a mean-field microkinetic model on optB88-vdW//rev-vdW-DF2 (worse than guessing on published processes) gives thermal ALD of Ru on Ru(0001) from alternating pulses of (EtCp)2Ru and HCOOH (doses: 10 Pa for 2 s then 100 Pa for 10 s, with 5 s purges) (remark: this model missed its lab check; the model has no sink for the precursor's carbon, so any that stays limits growth; self-limited growth) a net number of Ru atoms deposited per unit area per cycle at 400 °C of 1.1 atoms/nm².